Formula & Symmetry & Theory & Density of states within about 0.2 eV of the Fermi level [states/eV per atom] \\
\hline
Y$_{2}$Ni$_{2}$Sn & Immm & DFT-PBEsol & 0.739 \\